Simulation summary

PBEsol run on cubic Cu in Fm-3m, solute Au on the (111) surface, unreconstructed vicinal (557), A-type steps, 12.4 Å terraces, Au substituting for a step-edge Cu atom, one per 7.6 Å of step length finished: z − z(unrelaxed step edge) = 0.03 angstrom, lateral offset from the unrelaxed step edge toward the lower terrace = 0.00 angstrom, nearest Au–Cu separation = 2.57 angstrom